Calculated properties

compound & space group & theory & remark & mixing energy relative to Ag$_2$GeS$_3$ and Na$_2$GeS$_3$ in the Cmc21 structure [meV/atom] \\
\hline
NaAgGeS$_3$ & P2$_1$ & DFT (PBEsol) & doubtful: it includes the strain energy of another functional's geometry & 6.728 \\